Simulation summary

| Formula | Space group | System | Functional | ¹⁴N Fermi contact hyperfine constant [MHz] | Axial part b of the ¹⁴N hyperfine interaction (A∥ = a_iso + 2b) [MHz] | e²Qq/h (¹⁴N) [MHz] | N↑ − N↓ in the atom's Voronoi cell [electrons] |
|---|---|---|---|---|---|---|---|
| wurtzite AlN | P63mc | C on N's site next to Sc on Al's site, charge 0, spin 1/2, about C3v symmetry, nucleus: N with 4 Al at 1.88 to 1.90 Å, 2.93 Å from the atom with the most spin, mean of 3 alike | DD-PBE0 on HSE06 geometries | 6.12 | 2.48 | -0.10 | 0.044 |